[ωB97M-V/SMD//B3LYP-D4 with no outer waters and a literature proton hydration energy] the aqueous equilibrium [Cu(SO4)(H2O)3]⁻ ⇌ [Cu(SO4)(OH)]²⁻ + 2 H2O + H⁺, ligand, in any protonation state: sulfate (remark: this method missed its lab check; the method's mean absolute error on like measurements is 4.1 log units): pK_a at 25 °C = 6.6, standard Gibbs free energy of reaction at 25 °C = 37.8 kJ mol⁻¹
[r²SCAN+rVV10] N2O adsorbed on bare monoclinic ZrO2(-111), coverage 0.75 per nm², intact: adsorption energy, defined as E(adsorbate/surface) − E(surface) − E(free adsorbate) = -0.54 eV
[HSE06 hybrid DFT] β-Si3N4, titanium in an interstitial position, charge +2, spin 1, about S6 symmetry, nucleus: Si with 4 N at 1.72 to 1.75 Å, 4.54 Å from the atom with the most spin, mean of 6 alike: net spin within the atom's Voronoi cell = 0.001 electrons
[PBE0-D3(BJ)//ωB97X-D3(BJ)] gas-phase dissociative electron attachment e⁻ + Ta(NtBu)Cl → Ta(NtBu)⁻ + Cl (remark: not checked against measurements): thermodynamic energy threshold E_thr at 0 K = 4.07 eV
[r2SCAN meta-GGA] wurtzite AlN alloyed with Zn and Si at 16.7% and 16.7% of the cation sites, respectively, (0001) thin film under 0% biaxial strain, one quasirandom Al32Zn8Si8N48 supercell, monodomain state (remark: not checked against measurements): piezoelectric constant e33 = 1.14 C/m², piezoelectric constant e31 = -0.50 C/m², piezoelectric constant e15 = -0.29 C/m², e31,f = -0.80 C/m²
[HSE06 hybrid DFT] hydrogen interstitial defect in amorphous In-Ga-Zn oxide of metal composition In:Ga:Zn = 2:1:2 (remark: a learned potential made the glass; not checked against measurements; the RPA puts such levels lower in energy; some of its traps are shallow in r2SCAN, and may ionise in a larger cell): transition energy E(+1/-1), standard deviation over sites = 0.24 eV, standard deviation over sites of the transition level ε(+1/-1), including any exothermic hop at each charge = 0.23 eV
[B2GP-PLYP-D3(BJ)//ωB97X-D3(BJ)] gas-phase electron–Al(SiCl3)Cl2 collision process yielding the Al(SiCl3)Cl⁺ fragment ion, a neutral Cl atom and 2 free electrons (remark: not checked against measurements): thermodynamic energy threshold E_thr at 0 K = 12.01 eV
[LAK on r²SCAN geometries] InGaZnO4 in the amorphous state, O atom (bonded to 2 In, 1 Ga and 1 Zn; 2.49 Å from the defect) at an O vacancy holding two H (charge 0; as two H on metals; the missing O was bonded to 2 In, 1 Ga and 1 Zn; nearest metals Ga at 2.1 Å, In at 2.2 Å, Zn at 2.3 Å, In at 2.5 Å and Zn at 3.2 Å) (remark: such values missed their lab check; a learned potential made the glass): ¹⁷O NMR quadrupolar coupling parameter C_Q = -2.38 MHz
[rev-vdW-DF2//r²SCAN+rVV10] (111) CaF2 surface, reaction Ca* + 2 F* → Ca vacancy + CaF2(g) at a top Ca atom (originally bonded to 7 F), periodic surface cell, 1.52 nm² in area (remark: not checked against measurements): ΔE_des of the etch product = 5.92 eV
[GGA-PBEsol] polar o-ZrO2 with 6.25% of the cations replaced by Ge, stress-free, Zr30Ge2O64 SQS supercell, one configuration (remark: not checked against measurements): ε∞ (mean) = 5.46
[r²SCAN+rVV10] layered hexagonal (held flat) GaN with Lu on 25% of the cation sites, stress-free, one quasi-random Ga36Lu12N48 cell: volume per cation site = 24.20 Å³, lattice parameter ratio c/a = 1.354
[transition-state theory with Eckart tunneling on r²SCAN-D4//ωB97X-D3(BJ)] gas-phase ligand exchange between SiBr4 and Zn(C2H5)2 to form SiBr3CH2CH3 and Zn(C2H5)Br (remark: not checked against measurements): log₁₀ of the rate coefficient in cm³ molecule⁻¹ s⁻¹ at 100 °C in the high-pressure limit = -27.0, log₁₀ of the rate coefficient in cm³ molecule⁻¹ s⁻¹ at 200 °C in the high-pressure limit = -24.5, log₁₀ of the rate coefficient in cm³ molecule⁻¹ s⁻¹ at 300 °C in the high-pressure limit = -22.9, log₁₀ of the rate coefficient in cm³ molecule⁻¹ s⁻¹ at 400 °C in the high-pressure limit = -21.8
[r2SCAN meta-GGA] hexagonal WC in P-6m2, hexagonal, self-supporting film (orientation (0001), thickness 4.12 nm), 29-atomic-layer slab with two W-terminated surfaces: density of states at the Fermi level = 0.149 states/(eV atom)
[DLPNO-CCSD(T)/CBS//B3LYP-D4 plus ωB97M-V/SMD solvation] cleavage of the Si–N bond of the silicon nitride cluster model Si(OH)3-NHSiH3 by HF in aqueous solution, explicit solvation by 3 further H2O, 1 mol dm⁻³ etchant, by an associative mechanism (remark: this method missed its lab check): free energy of the pre-reaction complex with respect to the isolated reactants at 25 °C = 23.5 kJ mol⁻¹, first transition-state free energy referenced to the reactants at infinite separation (silicon–fluorine bond formation, 25 °C) = 53.7 kJ mol⁻¹, ΔG of the adduct intermediate with respect to the separate reactants at 25 °C = -13.3 kJ mol⁻¹, ΔG‡(TS2) with respect to the separated reactants for Si–N bond scission at 25 °C = -3.1 kJ mol⁻¹, ΔG of the product complex vs. separated reactants (25 °C) = -38.4 kJ mol⁻¹
[r²SCAN+rVV10 with HSE06 band edges] 3R-MoS2, titanium at the molybdenum position (remark: a further charge may be stable; this method missed its lab check): highest thermodynamically stable charge state = 0.00 e, lowest thermodynamically stable charge state = -2 e
[transition-state theory on optB88-vdW//r²SCAN+rVV10] bare Ru(0001), reaction HfCpCl3 → Hf(C5H5)Cl2* + Cl* (HfCpCl3 = trichloro(cyclopentadienyl)hafnium) at a full inhibitor layer of acetic acid (bound by AcOH → C2H3O2* + ½ H2; 7.6 per nm²), less one molecule per cell,, 1.57 nm² cell, gas at 10 Pa (remark: not checked against measurements; from a constrained structure, not a true saddle; the inhibitors move aside, over an unknown barrier; with estimated vibrations): common logarithm of the forward reaction rate coefficient (per second, from the adsorbed state) at 250 °C = -17.9
[scalar-relativistic CCSD(T)] an isolated pair of neutral Tc and Ba atoms, lowest electronic state found, relative to the separate atoms (remark: not checked against measurements; less sure, as one determinant describes the pair poorly): pair interaction energy at an interatomic distance of 0.6 Å = 1880.8 eV, pair interaction energy at an interatomic distance of 2 Å = 1.109 eV, pair interaction energy at an interatomic distance of 2.2 Å = -0.345 eV
[r²SCAN+rVV10//rev-vdW-DF2] reaction 12 Mo(s) + chd(g) → 6 Mo2C(s) + 4 H2(g), chd: 1,3-cyclohexadiene (remark: not checked against measurements): electronic reaction energy ΔEr = -3.10 eV, reaction free energy ΔG(T = 200 °C, pi = 1 bar for each gas) = -5.63 eV, reaction free energy ΔG(T = 300 °C, pi = 1 bar for each gas) = -5.95 eV, reaction free energy ΔG(T = 400 °C, pi = 1 bar for each gas) = -6.29 eV
[r²SCAN+rVV10] vacancy-compensated Cr-doped Hf0.5Zr0.5O2 (monoclinic, P21/c) with 18.8% Cr on cation sites and 4.69% vacancies on O sites, stress-free, Hf13Zr13Cr6O61 SQS supercell, one configuration (remark: the atoms moved further after the cell was relaxed, which leaves some stress): mass density = 7.356 g/cm3, effective phonon frequency of the polar modes = 343 cm⁻¹
[harmonic transition-state theory on rev-vdW-DF2] reaction Rh(CH3C(O)CHC(CH2)O)(cod)* → Rh(cod)* + CH3C(O)CHC(CH2)O* on Rh(211), cod: 1,5-cyclooctadiene (remark: this method missed its lab check on barriers): 200 °C forward rate constant, log10(k/s⁻¹) = 5.1, 300 °C forward rate constant, log10(k/s⁻¹) = 6.5, 400 °C forward rate constant, log10(k/s⁻¹) = 7.4, log10 of the reverse reaction rate per site in s⁻¹ at unit coverages and 300 °C = 1.8
[HSE06 ΔSCF on r²SCAN geometries] amorphous indium-gallium oxide (1:1 In:Ga), O atom (neighbours Ga at 1.86 Å (which has 5 O), In at 2.05 Å (5 O), In at 2.24 Å (6 O)), no defects, quench #3 (remark: not checked against measurements; a learned potential made the glass): O 1s core-level binding energy shift relative to the O average in the defect-free film = -0.26 eV
[RPBE//rev-vdW-DF2] CH3NCHC(CH2)O* -> CH3NCC(CH2)O* + H* on δ-Ni2Si(100) with Ni termination, in the b < a < c setting (remark: not checked against measurements): ΔrE for separately adsorbed species = 0.72 eV
[B3LYP-D4/C-PCM] breaking of the Hf-O bond in a cluster model of HfO2, Hf(OH)3-OHf(OH)3, on reaction with HF2⁻ in the aqueous phase, no further explicit waters, etchant at 1 mol/L, a path on which the metal first binds the new group (remark: this method missed its lab check; the metal has fewer neighbors than in many solids, so may react far more easily than its film; the metal may hold too few waters; with so few waters the separated reactants lie too high, so the etchant seems too reactive; ωB97M-V's barriers on metals are below measured ones; forms with a further bridge, which can be much lower, were left out): free-energy increase ΔG at 25 °C between the two states identified by ωB97M-V as setting the barrier = 63.2 kJ mol⁻¹
[RPBE] Cl on the Ti sublattice at the (131) twin in C54 TiSi2, solute loading 1.37 atoms nm⁻², a the shortest axis, c the longest (remark: not checked against measurements): most-stable-site segregation energy, bulk TiSi2 same-site reference, negative when bound = -1.21 eV
[harmonic transition-state theory on optB88-vdW//rev-vdW-DF2] bond scission of adsorbed MoOBr2 that gives MoOBr* and Br* on molybdenum (110) (remark: the same calculation in rev-vdW-DF2 missed its lab check on barriers): 200 °C forward rate constant, log10(k/s⁻¹) = 11.1, 300 °C forward rate constant, log10(k/s⁻¹) = 11.2, 400 °C forward rate constant, log10(k/s⁻¹) = 11.4, log10 of the reverse reaction rate per site in s⁻¹ at unit coverages and 300 °C = 5.0
[ωB97M-V/SMD//B3LYP-D4] aqueous cleavage of the Si-H bond of Si(SiH3)(PH2)(OH)-H (a cluster model of silicon with phosphorus) by F⁻, explicit solvation by 3 further H2O, 1 mol dm⁻³ etchant, by an associative mechanism (remark: this method missed its lab check; rough, as its top isn't a saddle): free energy of activation ΔG_act (25 °C, max. rise from reactants or any prior minimum) = 83.1 kJ mol⁻¹, log10(k_Eyring/s⁻¹) per bond at 25 °C with 1 mol/L etchant = -1.8, common logarithm of the per-bond second-order rate constant k2 in L mol⁻¹ s⁻¹ (Eyring theory, 25 °C, infinite dilution) = -1.8
[CCSD(T)//PBE0-D3(BJ)] the gas-phase reaction Rh(CH2CHCH2)3 → RhH(CH2CHCH2)2 + CH2CCH2 (remark: not checked against measurements): ΔH_298K of reaction = 192.8 kJ mol⁻¹
[ωB97M-V without VV10//ωB97X-D3(BJ)] gaseous S3, name: trisulfur (remark: not checked against measurements): mean static electronic polarisability = 10.2 Å³
[BEEF-vdW on rescaled rev-vdW-DF2 geometries] interstitial O in the subsurface of Al-terminated Al3Ta(110), least strongly bound atom of the O adlayer (4.3 nm⁻², 3 per cell), lowest-energy site at a depth of up to 2.15 Å, other adatoms remaining on the surface (remark: the same calculation in rev-vdW-DF2 missed its lab check on pure metals): energy referenced to oxygen adsorbed on the surface = 2.02 eV
[B3LYP-D4/C-PCM] second transition state in the aqueous oxidation of the Si-Si bond of SiH(OH)-SiH2 in the ring SiH(OH)(SiH2)4 (a cluster model of amorphous silicon) by HO2⁻, 3 further explicit waters, etchant at 1 mol/L, multistep oxidation; at this point: Si-O forms, Si-Si breaks, O-O breaks and H transfer: d(Si–Si) for the bond to the leaving group = 2.542 angstrom, imag. freq. (abs. value) = 208 cm⁻¹
[GGA-PBEsol] AlN in P63mc, ordered alloy with Y on 1 of 2 Al sites, wurtzite structure, neutral AlYN2 cell of symmetry P3m1, Y fills whole (0001) planes, in shear on (10-10) along [-12-10], other stresses relaxed: true shear stress at a shear strain of 17.5% = 5.14 GPa, true shear stress at a shear strain of 21% = 4.65 GPa
[r2SCAN meta-GGA] 4H-SiC, hydrogen in an interstitial position adjacent to nitrogen in an interstitial position, polytype 4H, defect charge 0, C position with 4-fold Si coordination at 1.88-1.90 Å (remark: such values missed their lab check; the frozen core may make Si's shifts 10 to 20% too large): Si 2p initial-state CLS (binding-energy scale, perfect-crystal reference) of one atom at a distance of 1.6 Å from the defect centre = -0.10 eV, mean initial-state Si 2p binding energy shift of 2 atoms at 2.2 Å from the defect centre, relative to the pristine crystal = -0.35 eV, Si 2p initial-state CLS (binding-energy scale, perfect-crystal reference) of one atom at a distance of 2.6 Å from the defect centre = -0.06 eV, mean initial-state Si 2p binding energy shift of 2 atoms at 3.1 Å from the defect centre, relative to the pristine crystal = 0.10 eV, Si 2p initial-state CLS (binding-energy scale, perfect-crystal reference) of one atom at a distance of 3.4 Å from the defect centre = 0.03 eV, mean initial-state Si 2p binding energy shift of 2 atoms at 4.7 Å from the defect centre, relative to the pristine crystal = -0.20 eV